Task: estimate the HSE result for VW2C2 in Immm (remark: without LO-TO splitting).
Answer: top optical phonon 733 cm⁻¹

Task: estimate the HSE result for CsKPdGe2 in P-6m2 (remark: without LO-TO splitting).
Answer: top optical phonon 394 cm⁻¹

Q: What does r²SCAN give for Zr3Sc3Ru2Pd4 in I4/mmm ((110) biaxial strain, ε_∥ = +1.6%, ε_⊥ = 0) (remark: without LO-TO splitting)?
A: The top optical phonon is 252 cm⁻¹.

Q: What does PET-MAD-S 1.6 (machine-learned potential) give for BaScZn in P4/mmm (remark: without LO-TO splitting)?
A: The top optical phonon is 188 cm⁻¹.

Task: estimate the GGA-PBEsol result for HfMo2Si6 in C222 (remark: without LO-TO splitting).
Answer: top optical phonon 414 cm⁻¹

Q: What does PET-OMAD-S (machine-learned potential) give for HfAuCuIn in F-43m (remark: without LO-TO splitting)?
A: The top optical phonon is 143 cm⁻¹.

Task: estimate the HSE result for CsAlSe3 in Cc (remark: without LO-TO splitting).
Answer: top optical phonon 404 cm⁻¹

Task: estimate the PBEsol+D4 result for rock-salt magnesium selenide in Fm-3m (remark: without LO-TO splitting).
Answer: top optical phonon 201 cm⁻¹

Q: What does PET-OMat-S (machine-learned potential) give for In3PAsSb in Cm (remark: without LO-TO splitting)?
A: The top optical phonon is 287 cm⁻¹.

Q: What does PET-OMAD-S (machine-learned potential) give for BaMgAs2 in P-6m2 (remark: without LO-TO splitting)?
A: The top optical phonon is 230 cm⁻¹.

Task: estimate the r2SCAN+D3(BJ) result for GeTe (germanium telluride) in Cmc21 (same cell size and shape as SiTe) (remark: without LO-TO splitting).
Answer: top optical phonon 293 cm⁻¹
Measurements on unstrained GeTe (rhombohedral, R3m) find a highest zone-centre phonon of 123 cm⁻¹ (A1 mode, Raman).

Q: What does r²SCAN give for wolframite-type scandium tantalate (+2% strain along the [100] axis, no transverse cell relaxation) (remark: without LO-TO splitting)?
A: The top optical phonon is 811 cm⁻¹.

Q: What does SevenNet-0 (machine-learned potential) give for InAl2As2Bi in P3m1 (same cell size and shape as InAl2As2Sb) (remark: without LO-TO splitting)?
A: The top optical phonon is 343 cm⁻¹.

Q: What does N12 give for YbNi2Si2 in I4/mmm (remark: without LO-TO splitting)?
A: The top optical phonon is 416 cm⁻¹.

Task: estimate the r²SCAN result for In2Al2PAs3 in Cm (remark: without LO-TO splitting).
Answer: top optical phonon 388 cm⁻¹

Q: What does PET-OMAD-S (machine-learned potential) give for Sc2HfSnC in P4/mmm (remark: without LO-TO splitting)?
A: The top optical phonon is 576 cm⁻¹.

Task: estimate the r²SCAN result for Be2Hg2Zn3Te7 in R3m (remark: without LO-TO splitting).
Answer: top optical phonon 467 cm⁻¹

Task: estimate the HSE result for Pb4Zr3O10 in I4/mmm (remark: without LO-TO splitting).
Answer: top optical phonon 739 cm⁻¹

Task: estimate the r²SCAN result for SrLiBi in P-6m2 (remark: without LO-TO splitting).
Answer: top optical phonon 362 cm⁻¹

Q: What does r²SCAN give for MgZn3S2Se2 in Fmm2 (same cell size and shape as MgCd3S2Se2) (remark: without LO-TO splitting)?
A: The top optical phonon is 246 cm⁻¹.

Q: What does PET-MAD-S 1.6 (machine-learned potential) give for K2CdSiTe4 in I-42m (remark: without LO-TO splitting)?
A: The top optical phonon is 335 cm⁻¹.

Task: estimate the rVV10 result for 1T-HfSe2 in P-3m1 (-3.6% biaxial strain in the (0001) plane) (remark: without LO-TO splitting).
Answer: top optical phonon 222 cm⁻¹

Task: estimate the r²SCAN result for Mg2Hg2SeTe3 in P-4m2 (remark: without LO-TO splitting).
Answer: top optical phonon 283 cm⁻¹

Q: What does r²SCAN give for GaAlB3N5 in R3m (external pressure of 10 GPa) (remark: without LO-TO splitting)?
A: The top optical phonon is 1270 cm⁻¹.